Simulation summary

Q: What does transition-state theory on ωB97M-V//r²SCAN+rVV10 give for the reaction C-H* + RuO4 → C-(RuO4·H)* at a full inhibitor layer of butylphosphonic acid (bound by BuPO3H2 + OH* → PC4H10O3* + H2O; 0.7 per nm²) on methylated amorphous SiO₂ with 2.8 Si-CH₃/nm² and 1.4 OH/nm² (model of SiOCH) (1.45 nm² slab cell, gas phase at 10 Pa) (remark: not checked against measurements; its electronic state is in doubt; one patch of a glass that a learned potential made; the slab may have a lower form; with estimated vibrations)?
A: The log10 of the rate constant of the reaction from the adsorbed state in s⁻¹ (250 °C) is 0.3.

Task: estimate the transition-state theory on optB88-vdW//r²SCAN+rVV10 result for the reaction HfCp(NMe2)3 → Hf(C5H5)(NMe2)2* + NMe2* (HfCp(NMe2)3 = (cyclopentadienyl)tris(dimethylamido)hafnium) at a full inhibitor layer of bis(dimethylamino)dimethylsilane (bound by SiMe2(NMe2)2 → SiC4H12N* + C2H6N*; 1.3 per nm²) on bare W(110) (1.48 nm² cell, gas at 10 Pa) (remark: not checked against measurements; an unconfirmed saddle; the inhibitors move aside, over an unknown barrier; with estimated vibrations).
Answer: log10 of the rate constant of the reaction from the adsorbed state in s⁻¹ (250 °C) -19.6

Q: What does transition-state theory on rev-vdW-DF2//r²SCAN+rVV10 give for the reaction MoCl5 → MoCl4* + Cl* at a full inhibitor layer of pivalic acid (bound by tBuCOOH + OH* → C5H9O2* + H2O; 3.6 per nm²) on a-Al₂O₃ slab with 7.2 surface OH per nm² (1.11 nm² slab cell, gas phase at 10 Pa) (remark: not checked against measurements; from a constrained structure, not a true saddle; one patch of a glass that a learned potential made; the slab has a lower form; with estimated vibrations)?
A: The log10 of the rate constant of the reaction from the adsorbed state in s⁻¹ (400 °C) is -17.5.

Task: estimate the transition-state theory on optB88-vdW//r²SCAN+rVV10 result for the reaction N-H* + MoCl5 → N-MoCl4* + HCl at a full inhibitor layer of 1,2-ethanedithiol (bound by ethanedithiol + NH2* → C2H5S2* + NH3; 3.4 per nm²) on amorphous Si₃N₄ with surface densities of 4.3 NH₂ and 4.3 NH per nm² (1.16 nm² slab cell, gas phase at 10 Pa) (remark: not checked against measurements; its edge-sharing tetrahedra may be unusually reactive; one patch of a glass that a learned potential made; the reference layer relaxed to a lower form; the slab has a lower form; with estimated vibrations).
Answer: log10 of the rate constant of the reaction from the adsorbed state in s⁻¹ (400 °C) -5.0

Task: estimate the transition-state theory on optB88-vdW//r²SCAN+rVV10 result for the reaction HfCp2Cl2 → Hf(C5H5)2Cl* + Cl* (HfCp2Cl2 = dichlorobis(cyclopentadienyl)hafnium) at a full inhibitor layer of aniline (bound by aniline → C6H6N* + ½ H2; 5.4 per nm²), less one molecule per cell, on clean Cu(111) (1.48 nm² slab cell, gas phase at 10 Pa) (remark: not checked against measurements; a surface atom is drawn up, over an unknown barrier; from a constrained structure, not a true saddle; with estimated vibrations).
Answer: log10 of the rate constant of the reaction from the adsorbed state in s⁻¹ (250 °C) -11.8

Q: What does transition-state theory on rev-vdW-DF2//r²SCAN+rVV10 give for the reaction O-H* + HfCp2Cl2 → O-Hf(C5H5)Cl2* + CpH (HfCp2Cl2 = dichlorobis(cyclopentadienyl)hafnium) at a full inhibitor layer of bis(dimethylamino)dimethylsilane (bound by SiMe2(NMe2)2 + H* → SiC4H12N* + C2H7N; 1.7 per nm²), less one molecule per cell, on a-HfO₂ slab with 6.7 surface OH per nm² (1.19 nm² slab cell, gas phase at 10 Pa) (remark: not checked against measurements; from a constrained structure, not a true saddle; one patch of a glass that a learned potential made; with estimated vibrations)?
A: The log10 of the rate constant of the reaction from the adsorbed state in s⁻¹ (250 °C) is -10.3.

Q: What does transition-state theory on rev-vdW-DF2//r²SCAN+rVV10 give for the reaction Ru(cymene)(chd) → Ru(cymene)* + chd* (Ru(cymene)(chd) = (1,3-cyclohexadiene)(p-cymene)ruthenium) at a full inhibitor layer of butanethiol (bound by BuSH → C4H9S* + ½ H2; 5.7 per nm²), less one molecule per cell, on bare Ru(0001) (1.57 nm² cell, gas at 10 Pa) (remark: not checked against measurements; from a constrained structure, not a true saddle; with estimated vibrations)?
A: The log10 of the rate constant of the reaction from the adsorbed state in s⁻¹ (250 °C) is -46.7.